low-density amorphous InGaZnO4 (5.24 g/cm³), O atom (neighbours Zn at 1.84 Å (which has 4 O), In at 2.09 Å (5 O), In at 2.14 Å (5 O); 2.79 Å from the defect) at an O vacancy (charge +2; the missing O was bonded to 1 Ga and 3 Zn; nearest metals Zn at 1.8 Å, Ga at 2.0 Å, Zn at 2.8 Å, Zn at 2.8 Å and In at 3.5 Å) by r2SCAN with a full core hole (remark: such values missed their lab check; a learned potential made the glass; includes a lasting rearrangement of the glass) -> defect-induced shift of the same atom's O K-edge onset -0.44 eV, centre-of-gravity shift of the O K-edge absorption spectrum with respect to the same atom in the defect-free cell 0.16 eV